rhombohedral La7CoBr12 [R-3]
functional: DFT-HSE06
calculated minimum vertical gap between the valence and conduction bands: 0.58 eV

monoclinic C5H18Cl3N5O3RuS [P21]
functional: r2SCAN+rVV10
n(Ru 4d) per atom summed over filled states: 6.9
Ru 4d-band center vs. VBM (occupied states): -1.64 eV
n(C 2p) per atom summed over filled states: 2.6
C 2p-band center vs. VBM (occupied states): -5.73 eV
n(O 2p) per atom summed over filled states: 4.8
O 2p-band center vs. VBM (occupied states): -4.56 eV